Calculated properties

The reaction Hf(NO3)4 → HfN4O12* (with its ring open) at a full inhibitor layer of aniline (bound by aniline → C6H6N* + ½ H2; 1.9 per nm²) on Ru (0001), bare (1.57 nm² surface unit cell) was studied in rev-vdW-DF2//r2SCAN+rVV10 (remark: not checked against measurements), where its final-state energy with products adsorbed, relative to reactants at infinite separation equals -4.34 eV.
Within rev-vdW-DF2, H transfer from NH3* to hfac* to form Hhfac* and NH2* on the Cu(111) surface (Hhfac: hexafluoroacetylacetone (enol), hfac: hexafluoroacetylacetonate) (remark: not checked against measurements) is found to have a ΔEr (each adsorbed species calculated separately) of 0.65 eV.